Calculated properties

crystal & system & functional & remark & stable charge state at the VBM of amorphous InGa₃Zn₂O₈ [e] & stable charge q with the Fermi energy at the amorphous InGa₃Zn₂O₈ conduction-band edge [e] \\
\hline
V_O + S near the interface of a-Al₂O₃ on a-InGa₃Zn₂O₈ & in the amorphous Al₂O₃, 0.7 Å away from interface 1 & hybrid DFT (HSE06) & one site in one model; shallow levels aren't counted; includes a wider rearrangement of the stack; its depth differs with its charge & 4 & 0.00 \\